At the r²SCAN level, cubic MgAl₂O₄ (magnesium aluminum oxide) in Fd-3m, cubic (spinel, shear system (111)[-1-12], other stress components relaxed) (remark: not checked against measurements; approximate; only a few wavevectors were tested) shows a true stress at the onset of the first instability (elastic) of 18.9 GPa and an engineering shear strain at which the crystal first becomes unstable of 22.5 %.